Within r²SCAN + a Boltzmann size-effect model, hexagonal Laves phase ReBe2 ((10-11) top surface, current along [-12-10], single crystal with fully diffuse surfaces) (remark: not checked against measurements; its bulk resistivity comes from a calculation that missed its lab check) is found to have a resistivity at 295 K for a film thickness of 5 nm of 28.0 μΩ cm, a resistivity at 295 K for a film thickness of 10 nm of 22.6 μΩ cm and a resistivity at 295 K for a film thickness of 20 nm of 19.8 μΩ cm. Within r²SCAN + a Boltzmann size-effect model, cubic intermetallic AuGa2 (Fm-3m) ((111) top surface, current in that plane and perpendicular to [10-1], single crystal with fully diffuse surfaces) (remark: not checked against measurements; its bulk resistivity comes from a calculation that missed its lab check) is found to have a resistivity at 295 K for a film thickness of 5 nm of 22.1 μΩ cm, a resistivity at 295 K for a film thickness of 10 nm of 16.1 μΩ cm and a resistivity at 295 K for a film thickness of 20 nm of 13.0 μΩ cm. cubic intermetallic Ag2ScAl (Fm-3m) (averaged over orientations, single crystal with fully diffuse surfaces) was studied in RPBE + a Boltzmann size-effect model (remark: not checked against measurements; its bulk resistivity comes from a calculation that missed its lab check), where its resistivity at 295 K for a film thickness of 5 nm equals 34.2 μΩ cm, its resistivity at 295 K for a film thickness of 10 nm equals 26.8 μΩ cm, its resistivity at 295 K for a film thickness of 20 nm equals 23.0 μΩ cm and its resistivity at 295 K for a film thickness of 50 nm equals 20.8 μΩ cm. B20 cobalt monosilicide (P213) ((110) top surface, current in that plane and perpendicular to [001], single crystal with fully diffuse surfaces) was studied in r²SCAN + a Boltzmann size-effect model (remark: not checked against measurements; its bulk resistivity comes from a calculation that missed its lab check; leaves out conduction by topological surface states), where its resistivity at 295 K for a film thickness of 5 nm equals 187 μΩ cm, its resistivity at 295 K for a film thickness of 10 nm equals 136 μΩ cm and its resistivity at 295 K for a film thickness of 20 nm equals 106 μΩ cm. L12 HfRh3 ((111) top surface, current in that plane and perpendicular to [10-1], single crystal with fully diffuse surfaces) was studied in r²SCAN + a Boltzmann size-effect model (remark: not checked against measurements; its bulk resistivity comes from a calculation that missed its lab check), where its resistivity at 295 K for a film thickness of 5 nm equals 19.6 μΩ cm, its resistivity at 295 K for a film thickness of 10 nm equals 15.4 μΩ cm and its resistivity at 295 K for a film thickness of 20 nm equals 13.2 μΩ cm. Within r²SCAN + a Boltzmann size-effect model, cubic intermetallic PdAl2 (Fm-3m) ((110) top surface, current along [1-10], single crystal with fully diffuse surfaces) (remark: not checked against measurements; its bulk resistivity comes from a calculation that missed its lab check) is found to have a resistivity at 295 K for a film thickness of 5 nm of 10.9 μΩ cm, a resistivity at 295 K for a film thickness of 10 nm of 8.82 μΩ cm and a resistivity at 295 K for a film thickness of 20 nm of 7.57 μΩ cm. Within r²SCAN + a Boltzmann size-effect model, YRh2Si2 (I4/mmm) ((111) top surface, current in that plane and perpendicular to [1-10], single crystal with fully diffuse surfaces) (remark: not checked against measurements; its bulk resistivity comes from a calculation that missed its lab check) is found to have a resistivity at 295 K for a film thickness of 5 nm of 23.0 μΩ cm, a resistivity at 295 K for a film thickness of 10 nm of 18.0 μΩ cm and a resistivity at 295 K for a film thickness of 20 nm of 15.4 μΩ cm. L12 PdCu3 (Pm-3m) (averaged over orientations, single crystal with fully diffuse surfaces) was studied in RPBE + a Boltzmann size-effect model (remark: not checked against measurements; its bulk resistivity comes from a calculation that missed its lab check), where its resistivity at 295 K for a film thickness of 5 nm equals 10.9 μΩ cm, its resistivity at 295 K for a film thickness of 10 nm equals 7.40 μΩ cm, its resistivity at 295 K for a film thickness of 20 nm equals 5.42 μΩ cm and its resistivity at 295 K for a film thickness of 50 nm equals 4.11 μΩ cm. Within r²SCAN + a Boltzmann size-effect model, tetragonal hafnium cobalt silicide HfCo2Si2 (I4/mmm) ((110) top surface, current along [1-10], single crystal with fully diffuse surfaces) (remark: not checked against measurements; its bulk resistivity comes from a calculation that missed its lab check) is found to have a resistivity at 295 K for a film thickness of 5 nm of 29.4 μΩ cm, a resistivity at 295 K for a film thickness of 10 nm of 24.0 μΩ cm and a resistivity at 295 K for a film thickness of 20 nm of 20.8 μΩ cm. Within r²SCAN + a Boltzmann size-effect model, hexagonal molybdenum phosphide ((11-20) top surface, current along [0001], single crystal with fully diffuse surfaces) (remark: not checked against measurements; its bulk resistivity comes from a calculation that missed its lab check) is found to have a resistivity at 295 K for a film thickness of 5 nm of 15.4 μΩ cm, a resistivity at 295 K for a film thickness of 10 nm of 12.1 μΩ cm and a resistivity at 295 K for a film thickness of 20 nm of 10.4 μΩ cm. V2GaC MAX phase ((0001) top surface, current in that plane and perpendicular to [11-20], single crystal with fully diffuse surfaces) was studied in r²SCAN + a Boltzmann size-effect model (remark: not checked against measurements; its bulk resistivity comes from a calculation that missed its lab check), where its resistivity at 295 K for a film thickness of 5 nm equals 22.8 μΩ cm, its resistivity at 295 K for a film thickness of 10 nm equals 20.1 μΩ cm and its resistivity at 295 K for a film thickness of 20 nm equals 18.7 μΩ cm. B2 RuGa (Pm-3m) (averaged over orientations, single crystal with fully diffuse surfaces) was studied in RPBE + a Boltzmann size-effect model (remark: not checked against measurements; its bulk resistivity comes from a calculation that missed its lab check), where its resistivity at 295 K for a film thickness of 5 nm equals 19.2 μΩ cm, its resistivity at 295 K for a film thickness of 10 nm equals 16.1 μΩ cm, its resistivity at 295 K for a film thickness of 20 nm equals 14.5 μΩ cm and its resistivity at 295 K for a film thickness of 50 nm equals 13.7 μΩ cm.